First-principles data

LDA predicts that P_{Ge} (site 6 of 6) in SiGe in P1 (1 out of 24) has a calculated maximum bandgap in the neighbourhood of the Fermi energy of 0.445 eV and a calculated ε(lowest unoccupied) − ε(highest occupied) of 0.000 eV. Experiment gives Si0.5Ge0.5 (alloy, amorphous) an optical gap of 1.43 eV (film, hydrogenated a-Si,Ge:H, about 50 at.% Ge, magnetron sputtered, Tauc plot).
r2SCAN+D3(BJ) predicts that Sb_{Se} in elemental selenium in P3_121 (3.7% Sb doping) has a calculated maximum bandgap in the neighbourhood of the Fermi energy of 0.223 eV and a calculated ε(lowest unoccupied) − ε(highest occupied) of 0.000 eV. Measurements on undoped Se (grey (trigonal), P3121) find a band gap of 1.8 eV.
r²SCAN gives MgCdSnSiO6 in R3 a calculated maximum bandgap in the neighbourhood of the Fermi energy of 3.113 eV and a calculated ε(lowest unoccupied) − ε(highest occupied) of 3.113 eV.
BLYP+D3 gives Na2LiGaAs2 in Cmce a calculated maximum bandgap in the neighbourhood of the Fermi energy of 0.685 eV and a calculated ε(lowest unoccupied) − ε(highest occupied) of 0.685 eV.
PBE gives In4P3As in Amm2 a calculated maximum bandgap in the neighbourhood of the Fermi energy of 0.368 eV and a calculated ε(lowest unoccupied) − ε(highest occupied) of 0.368 eV.
PBE0 predicts that Li4AgF5 in C2/m has a calculated maximum bandgap in the neighbourhood of the Fermi energy of 5.497 eV and a calculated ε(lowest unoccupied) − ε(highest occupied) of 5.497 eV.
LDA predicts that hexagonal tungsten bronze-type aluminum trifluoride has a calculated maximum bandgap in the neighbourhood of the Fermi energy of 7.441 eV and a calculated ε(lowest unoccupied) − ε(highest occupied) of 7.441 eV. Experimentally, AlF3 (R-3c) has a band gap of 11.0 eV (approximate value).
HSE06 predicts that a neutral O vacancy (site 4 of 4) in NaLiI6O16 in P-4 (24-atom cell) has a calculated maximum bandgap in the neighbourhood of the Fermi energy of 1.803 eV and a calculated ε(lowest unoccupied) − ε(highest occupied) of 1.803 eV.
PBE predicts that AgCd2CCl in Pm has a calculated maximum bandgap in the neighbourhood of the Fermi energy of 0.976 eV and a calculated ε(lowest unoccupied) − ε(highest occupied) of 0.976 eV.
HSE06 predicts that neutral Zr_{Ti} (site 1 of 2) in ZrTi3O8 in Cmmm (cell size N_atoms = 48) has a calculated maximum bandgap in the neighbourhood of the Fermi energy of 3.671 eV and a calculated ε(lowest unoccupied) − ε(highest occupied) of 3.671 eV.
PBE0@PBE gives Al_{In} (site 4 of 4) in In4Se3S in P3m1 (1 out of 16) a calculated maximum bandgap in the neighbourhood of the Fermi energy of 1.734 eV and a calculated ε(lowest unoccupied) − ε(highest occupied) of 1.734 eV.
PW91 predicts that Te_{Cl} in a sheet of Ge4P2BrCl (1 out of 4) (remark: doubtful: the moment doesn't fit the electron count, so bands are partly filled on this k-mesh) has a calculated maximum bandgap in the neighbourhood of the Fermi energy of 1.076 eV and a calculated ε(lowest unoccupied) − ε(highest occupied) of 0.000 eV.